First-principles data

Compound & Case & Functional & Remark & Result \\
\hline
amorphous HfO2 with 6.7 OH per nm² & reaction [C5H7O2]* + HfCpCl3 → Cl* + [C5H7O2]Hf(C5H5)Cl2* (HfCpCl3 = trichloro(cyclopentadienyl)hafnium) at a full inhibitor layer of acetylacetone (enol) (bound by Hacac + OH* → C5H7O2* + H2O; 3.3 per nm²), less one molecule per cell,, 1.19 nm² cell, gas at 10 Pa & transition-state theory on HSE06-D3(BJ)//r2SCAN+rVV10 & not checked against measurements; a higher saddle may lie on the way; an unconfirmed saddle; one patch of a glass that a learned potential made; with estimated vibrations & base-10 logarithm of the unimolecular rate constant from the adsorbed state in s⁻¹ at 250 °C 2.7 \\
O-terminated TiN(111) with 1 ML O on the sites of the next N layer and H on 1/3 of the O atoms & reaction O-H* + Ru(EtCp)2 → O-Ru(EtCp)* + EtCpH (Ru(EtCp)2 = bis(ethylcyclopentadienyl)ruthenium) at a full inhibitor layer of 3-hexyne (bound by hexyne + H* → C6H11*; 3.1 per nm²), less one molecule per cell,, 1.62 nm² supercell, gas pressure 10 Pa & transition-state theory on r2SCAN+rVV10 & not checked against measurements; a higher saddle may lie on the way; no saddle was found; the products lie above the transition state; with estimated vibrations & log10 of the reaction probability at 250 °C -19.8 \\